Calculated properties

HfO2 (space group P42/nmc) by DFT (PBE) (remark: doubtful) → lowest zone-center optical phonon frequency (negative if imaginary) 41.65 cm^-1
ZrMoO5 (space group Pm) by DFT (PBEsol) → lowest zone-center optical phonon frequency (negative if imaginary) -240.2 cm^-1
Ba2LaAg3O7 (space group Pmmm) by PET-OMat-S (machine-learned potential) → lowest zone-center optical phonon frequency (negative if imaginary) -108.3 cm^-1
CSi2O6 (space group C2) by DFT (PBEsol) → lowest zone-center optical phonon frequency (negative if imaginary) 128.0 cm^-1, average high-frequency dielectric constant 2.792, direction-averaged n(0) 1.671